Computed values

K2Cd3SnP4(010) slab [Cm], 8.6 Å thin film by HISS -> calculated E_gap 1.3 eV
Au2Al(110) slab [Fm-3m], 17.0 Å thin film by HSE03 -> calculated E_gap 0.0 eV [observed: bulk Au2Al (phase not stated): band gap 0 eV (metallic, no gap)]
Bi2InO4F(010) slab [C2/m], 8.5 Å thin film by hybrid DFT (HSE06) -> electron affinity 3.5 eV
NbAsO5 [P4/n], Sn substituting for Nb, 1 in 4 by TASK -> net spin magnetisation per cell 1.001 μB, largest atomic spin magnetic moment 0.714 μB
D024 ZrPd3 [P63/mmc], (0001) surface, 6.9 Å film by EAM (force field) -> surface energy γ 1.6 J/m²
CrRu3(0001) slab [P63/mmc], 8.4 Å thin film by DFT (LDA) -> electron work function 5.1 eV
In4GaPSb4 [Cm], (010) surface, 8.9 Å film by BEEF-vdW -> electron affinity 4.0 eV
LaYAuZn [P4mm] by vdW-DF2 -> N(E) within ~0.4 eV of EF 0.926 states/eV per atom